DFT results

strontium antimonide SrSb3 (space group C2/m, #12) | DFT-r2SCAN | average first-shell bond length around the Sb site 2.830 angstrom